First-principles data

- RbKGa3 [I4/mmm, #139]: r²SCAN + spin-orbit coupling SOC-induced valence-band spin splitting 0.00 meV, spin-splitting parameter α of the valence band 0.00 eV Å, spin splitting of the conduction band 0.00 meV, conduction-band spin-splitting coefficient α 0.00 eV Å
- trirutile Cr2MoO6: r²SCAN+U electron mass m* in the basal (ab) plane 1.4 m_e, electron mass parallel to the c-axis 1.5 m_e